hafnium vanadium germanide (HfVGe) (P4/nmm), (100) slab, 14.6 Å thick; rev-vdW-DF2; work function φ 4.29 eV
MgRhZn intermetallic (I4/mmm); DFT (PBEsol); E_form -0.30 eV atom⁻¹
ordered AlAs0.2Sb0.8 (Imm2), neutral O at an interstitial site, 50 atoms per supercell, pure elements as reference; SevenNet-0 (machine-learned potential); formation energy -2.73 eV
CuInSn (P4/nmm); DFT (r2SCAN); density of states within about 0.2 eV of the Fermi energy 0.384 states/eV per atom
gallium aluminum nitride (GaAl2N3) (P31m), (10-10) slab, 14.1 Å thick; EV93; ionisation energy 5.31 eV
cesium cobalt fluoride (CsCoF3) (P6_3/mmc), (11-20) slab, 6.2 Å thick; r²SCAN+rVV10; CBM depth below vacuum 2.74 eV
Pt3Ni4 intermetallic (Immm), (010) slab, 3.6 Å thick; DFT (r2SCAN); average nearest-neighbor distance 2.499 Å; slab thickness between the outermost nuclei 2.056 Å; separation of the closest pair of atoms 2.495 Å
strontium gold phosphide (SrAuP) (I4_1md), (100) slab, 4.3 Å thick; SG4 (remark: doubtful: it includes the strain energy of another functional's geometry); surface energy γ 0.85 J/m^2
SrPt2SnAs (P21/m); rMS-RPBEl (remark: doubtful: it includes the strain energy of another functional's geometry); E_form -0.80 eV atom⁻¹
PdAuNiSn2 (P3m1), (11-20) surface, 8.7 Å film; DFT (LDA); work function φ 4.67 eV
ScInGaCrO6 (R3); PET-OMat-S (machine-learned potential); elastic stiffness constant C44 80.04 GPa; highest Γ-point phonon frequency of the simulation cell 626.2 cm-1; ΔE_mix vs. R3 ScIn2CrO6 and R3 ScGa2CrO6 3.527 meV atom⁻¹; ν_VRH 0.305; longitudinal sound speed in the polycrystalline material 7.130 km/s; transverse sound velocity vt of the polycrystalline aggregate 3.775 km/s
calcium silver fluoride (Ca3Ag2F8) (P2/m); DFT (LDA); me* 0.90 m0
Ti9ZnIn2 (P4/mmm), neutral Zn-on-Ti antisite (site 2 of 4), 24-atom cell, from the pure elements; hybrid DFT (HSE06) (remark: doubtful: it includes the strain energy of another functional's geometry); formation energy 0.06 eV
nickel silver silicide (Ni2AgSi) (P4/mmm), (110) slab, 9.7 Å thick; rev-vdW-DF2 (remark: doubtful: it includes the strain energy of another functional's geometry); surface energy γ 1.49 J/m^2
Ag13In2 intermetallic (P-1); TM; density of states within about 0.4 eV of the Fermi energy 0.281 states/eV per atom
gold copper germanide (Au2Cu8Ge) (C2/m); HISS; density of states within about 0.4 eV of the Fermi energy 0.220 states/eV per atom